Calculated properties

| formula | space group | functional | remark | E_f [eV atom⁻¹] |
|---|---|---|---|---|
| Ge₂PBr | Pmn2₁ | rSCAN | doubtful: it includes the strain energy of another functional's geometry | -0.21 |
| HfW2ZrSi4 | Pm | LDA | doubtful: it includes the strain energy of another functional's geometry | -0.44 |
| ordered NiP₀.₅As₀.₅ | P6̄m2 | PET-OMat-S (machine-learned potential) | - | -0.33 |
| HfZrP₂Cl₂ | Pm | PBE+D3(BJ) | - | -1.15 |